HSEsol predicts that PbSiGe2 (C2/m, monoclinic) (+2% [010] uniaxial strain) has a volume of 25.6 Å³ per atom.
rigid-ion Morse (force field) predicts that ordered Ni2Sn0.5Si0.5O4 (F-43m, cubic) (P = 4 GPa) has a volume of 10.3 Å³ per atom.